Calculated properties

| formula | symmetry | functional | formation energy from the elements [eV per atom] |
|---|---|---|---|
| Be1 Ge1 P2 | P-4m2, no. 115 | r2SCAN | -0.34 |
| LaGaGeO5 | Pbam | r2SCAN | -2.57 |